An As-for-B substitution (AsB) in cubic BN (net charge: +1, unpaired electrons: 1) was studied in HSE06 (remark: from a small supercell, whose images affect the defect strongly), where its radial distance R of the 3 nearest N atoms from As equals 1.76 angstrom, its As–N bond-stretching force constant (3 nearest N neighbours) equals 22.1 eV/Å², its As–N distance (4th nearest N atom) equals 1.83 angstrom and its spring constant along the line from arsenic to the 4th closest nitrogen atom equals 15.3 eV/Å². Within r2SCAN, an As-for-Si substitution (AsSi) in beta-Si3N4 (q = -1, off-site relaxation to a geometry resembling As_i + neighboring vacancy) is found to have a d(As–N) for the nearest N atom among the neighbours of As and of its original site of 1.86 angstrom, a k_stretch(As–N) for the N closest to As among those adjacent to it or to its initial site of 12.7 eV/Å², an arsenic–nitrogen separation (2nd–3rd closest N atoms neighbouring As or its initial position) of 1.91 angstrom, a k_stretch(As–N) for the 2nd–3rd nearest N neighbouring As or its starting site of 10.2 eV/Å², a distance r(As–N) to the 4th nearest N (counting atoms neighbouring As or its site before relaxation) of 3.32 angstrom and a stretching constant k(As–N) for the 4th nearest N among atoms neighboring As or its starting site of -0.8 eV/Å².